Calculated properties

When a self-supporting film (orientation (100), thickness 3.06 nm) of Al3Sc (scandium trialuminide) (Pm-3m) (15 atomic layers, both faces Al-terminated, 300 K, current along [011]) is calculated with RPBE on rescaled r2SCAN geometries (remark: not checked against measurements), the ballistic conductance per unit width for a Fermi level shift of -0.2 eV is 20.7 G₀/nm, the ballistic conductance per unit width for a Fermi level shift of -0.1 eV is 20.2 G₀/nm, the ballistic conductance per unit width for a Fermi level shift of +0.1 eV is 19.5 G₀/nm and the ballistic conductance per unit width for a Fermi level shift of +0.2 eV is 19.4 G₀/nm. When a defect pair of a fluorine atom occupying a carbon lattice site and fluorine in an interstitial position in 4H-carborundum (4H polytype, charge +1, spin 1/2, on the quasi-cubic site of C, about C1 symmetry, nucleus: Si with 1 F at 1.76 Å and 3 C at 1.83 to 1.85 Å, 3.64 Å from the atom with the most spin) is calculated with DD-PBE0 on HSE06 geometries (remark: probably depends on the cell's size), the site spin magnetisation (Voronoi-cell integration) is 0.084 electrons.